{"compound": "Fe6Co5Ni", "space_group": "#71", "method": "GGA-PBEsol", "longitudinal sound velocity v_l (polycrystalline) [km s⁻¹]": 6.060, "transverse sound velocity v_t of the polycrystalline aggregate [km s⁻¹]": 2.963, "Debye characteristic temperature from elastic data [K]": 445.9}
{"compound": "Eu2Pd2Ag", "space_group": "#15", "method": "r²SCAN", "longitudinal sound velocity v_l (polycrystalline) [km s⁻¹]": 3.216, "transverse sound velocity v_t of the polycrystalline aggregate [km s⁻¹]": 1.567, "Debye characteristic temperature from elastic data [K]": 184.5}
{"compound": "CaZn", "space_group": "#221", "method": "PET-OMat-S (machine-learned potential)", "longitudinal sound velocity v_l (polycrystalline) [km s⁻¹]": 4.104, "transverse sound velocity v_t of the polycrystalline aggregate [km s⁻¹]": 2.478, "Debye characteristic temperature from elastic data [K]": 278.7}
{"compound": "WCo4Cu", "space_group": "#216", "method": "EAM (force field)", "longitudinal sound velocity v_l (polycrystalline) [km s⁻¹]": 5.032, "transverse sound velocity v_t of the polycrystalline aggregate [km s⁻¹]": 2.567, "Debye characteristic temperature from elastic data [K]": 370.6}